Simulation summary

crystal  symmetry  method  result  measured
Fe3MoO6  R3  r²SCAN+U  theoretical density 5.62 g/cm^3; ΔE vs. competing phases 20 meV per atom  -
CaGeZn  #194  r2SCAN meta-GGA  theoretical density 4.56 g/cm^3; cohesive energy E_c 3.10 eV per atom; DOS at E_F 0.10 per eV per atom  -
Rb2NaCrF6  Fm-3m  r2SCAN meta-GGA  theoretical density 4.05 g/cm^3; ΔE vs. competing phases -59 meV per atom; cohesive energy E_c 4.30 eV per atom  -
BiCuOSe₂Sr  #11  r²SCAN+rVV10  theoretical density 6.89 g/cm^3; ΔE vs. competing phases 0 meV per atom; cohesive energy E_c 4.14 eV per atom  -
CsAs4O6F  P1  r²SCAN+rVV10  theoretical density 4.17 g/cm^3; ΔE vs. competing phases 47 meV per atom; cohesive energy E_c 4.11 eV per atom  -
CoNi₄Zr  #216  r2SCAN meta-GGA  theoretical density 8.61 g/cm^3; ΔE vs. competing phases 28 meV per atom; cohesive energy E_c 5.12 eV per atom; DOS at E_F 0.62 per eV per atom  -
Ba₂CrO₆W  #139  r²SCAN+U  theoretical density 7.30 g/cm^3  -
LiSbSr  #62  r2SCAN meta-GGA  theoretical density 4.35 g/cm^3; ΔE vs. competing phases -86 meV per atom; cohesive energy E_c 3.11 eV per atom  -
Rh2GaPb  P63/mmc  r2SCAN meta-GGA  theoretical density 11.53 g/cm^3; cohesive energy E_c 4.47 eV per atom; DOS at E_F 0.28 per eV per atom  -
LiO₆Ti₂V₂  #12  r2SCAN meta-GGA  theoretical density 4.68 g/cm^3; cohesive energy E_c 6.21 eV per atom  -
PbCrS2Cl  Pnma  DFT (PBE)  theoretical density 5.36 g/cm^3; ΔE vs. competing phases 110 meV per atom; cohesive energy E_c 3.65 eV per atom  -
C15 Fe₂Zr  #227  r2SCAN meta-GGA  theoretical density 7.53 g/cm^3; cohesive energy E_c 5.21 eV per atom; DOS at E_F 0.603 per eV per atom  density 7614 kg/m³ (C15 Laves, polycrystal, X-ray density)
H₄I₅NSn₂  #157  r2SCAN meta-GGA  theoretical density 3.66 g/cm^3; ΔE vs. competing phases 82 meV per atom; cohesive energy E_c 2.67 eV per atom  -
GeLiMn₂  #129  r2SCAN meta-GGA  theoretical density 5.43 g/cm^3; cohesive energy E_c 3.14 eV per atom; DOS at E_F 0.37 per eV per atom  -
BGdNi₄  #191  r2SCAN meta-GGA  theoretical density 9.09 g/cm^3; ΔE vs. competing phases -29 meV per atom; cohesive energy E_c 5.24 eV per atom; DOS at E_F 0.36 per eV per atom  -
CsRbSe  #123  r²SCAN+rVV10  theoretical density 3.63 g/cm^3; ΔE vs. competing phases 13 meV per atom; cohesive energy E_c 2.72 eV per atom  -